Calculated properties

At the r2SCAN+rVV10 level, an adatom of H on free-standing monolayer WSe2 (2H) under 4% biaxial tension (remark: depends on the cell's size; the same atoms are lower as another defect; not checked against measurements) shows a formation energy for charge state q = 0, with H2 gas as the source of 1.65 eV.
According to rev-vdW-DF2, NH2 on S's site in free-standing monolayer 2H-MoS2 (remark: not checked against measurements) has a formation energy when neutral (from N2 gas, H2 gas and α-S) of 1.47 eV.